{"formula": "copper", "sg": "#225", "case": "Ni_Cu + H_i defect complex, 108-site supercell, pair separation 1.64 Å, 4 common host neighbors, H coordinated by 5 Cu", "xc": "DFT (r2SCAN)", "magnetic moment of Ni [μB]": 0.00, "magnetic moment of H [μB]": 0.00}
{"formula": "Ta2AlC", "sg": "#194", "case": "interstitial Ni", "xc": "DFT (r2SCAN)", "magnetic moment of Ni [μB]": 0, "relaxation volume [Å³]": 6.9, "shortest Ni-Al distance [Å]": 2.18, "shortest Ni-Ta distance [Å]": 2.80}
{"formula": "Ag", "sg": "Fm-3m", "case": "Ni migration by the vacancy mechanism, on Ag's site, paired with a vacancy of Ag", "xc": "RPBE on r2SCAN geometries", "magnetic moment of Ni (at the transition state) [μB]": 0.53}